Zr7Ta8WC16 (space group P-1); r2SCAN meta-GGA; bulk modulus B: 290 GPa
ZnCa (space group Cmcm, #63); r2SCAN meta-GGA; total magnetic moment per atom: 0.00 μB/atom
IrZrNd (space group Pnma, #62), (112) face; r2SCAN meta-GGA; surface energy per unit area: 1.38 J m⁻²
Cs2SnSe3 (space group C2/m); r²SCAN+rVV10; mass per unit volume: 4.38 g cm⁻³; decomposition energy ΔEd (compound minus competing phases): -29 meV per atom; cohesion energy: 3.30 eV/atom